First-principles data

Compound & Symmetry & Method & Remark & Alloy formation enthalpy from the Cmce parent compounds MgSb$_{2}$ and MgAs$_{2}$ [meV atom⁻¹] \\
\hline
Mg2Sb3As & Cm & SOGGA & doubtful: it includes the strain energy of another functional's geometry & 8.463 \\